Computed values

r2SCAN+rVV10 predicts that a freestanding (100)-oriented tetragonal ZrO2 (P42/nmc) thin film with a thickness of 6 cation layers (indexed on a 3.6 × 3.6 × 5.2 Å cell, bare) (remark: not checked against measurements; the film left that phase as it relaxed, and what it became depends on the search) has a slab energy in excess of the bulk crystal divided by the total area of both surfaces of 1.527 J/m^2, an E_rel (reference: bulk monoclinic P21/c) of 655.1 meV per cation and an absolute value of the vacuum-level discontinuity across the film of 0.00 eV.